According to r2SCAN+rVV10, Al5Tl3As8 (space group P-4) has a computed band gap E_g of 0.90 eV.
According to r2SCAN, Ga8Pt9Ca2 (space group R-3m) has a computed band gap E_g of 0.00 eV.
At the HSE06 level, Cd3Se2S (space group Cc) shows a computed band gap E_g of 1.69 eV.
According to HSE06, Cd4Se3S (space group P-43m) has a computed band gap E_g of 1.60 eV.
At the r2SCAN+D4 level, GeSe (space group R-3m) shows a computed band gap E_g of 0.18 eV. In experiments on GeSe (orthorhombic, Pnma), the band gap is 1.1 eV (indirect).
At the r2SCAN level, Mg5Sn3C2N10 (space group R-3m) shows a computed band gap E_g of 2.94 eV.
According to HSE06, W3CsBr3Cl4 (space group R3) has a computed band gap E_g of 4.24 eV.
At the r2SCAN level, NiHf4Si (space group P4/mcc) shows a computed band gap E_g of 0.00 eV.
At the HSE06 level, Ti3Ge2O10 (space group Cmm2) shows a computed band gap E_g of 3.20 eV.
At the r2SCAN+rVV10 level, TiTe5 (space group Cmcm) shows a computed band gap E_g of 0.00 eV.
At the HSE06 level, HgAg2SiTe4 (space group Pmn21) shows a computed band gap E_g of 0.75 eV.
At the r2SCAN level, Al4FeMo2B2 (space group Pmmn) shows a computed band gap E_g of 0.00 eV.